Computed values

At the rVV10 level, NbPdZn2 [P4/mmm] (remark: doubtful: it relaxed to a cell whose proportions differ from the given one's by over 8%) shows a volume of 15.7 Å³ per atom. According to HSE06, Rb2PdCuCl6 [Fm-3m] has a density of states within about 0.4 eV of the Fermi level of 0.209 states/eV per atom and a highest zone-centre vibration of the computed cell of 264.6 cm⁻¹. According to r²SCAN+D3(BJ)-ATM, VZn3 [P63/mmc] has a formation energy of -0.02 eV per atom. At the PBEsol level, monoclinic Sc₂CuAgSe₄ [Cm] (P = 6 GPa) (remark: doubtful) shows a mean electronic relative permittivity of 13.29 and a long-wavelength refractive index (mean over directions) of 3.646.